Calculated properties

Q: What does DFT-r2SCAN give for A-type Pm2O3?
A: The root-mean-square displacement of Pm along one axis at 0 K is 0.032 Å and the root-mean-square displacement of O along one axis at 0 K is 0.058 Å.

Task: estimate the r2SCAN+U result for Sr2MnSn2O8 (C2/m, no. 12) (at T = 600 K).
Answer: lattice thermal conductivity (κ_l) along [100] 3.7 W m-1 K-1, κ_ph ∥ b 5.6 W m-1 K-1 and lattice part of the thermal conductivity along c 4.9 W m-1 K-1